First-principles data

Task: estimate the DFT-r2SCAN result for monoclinic Au2NaF7 (C2/c).
Answer: mean electron mass 6.80 electron masses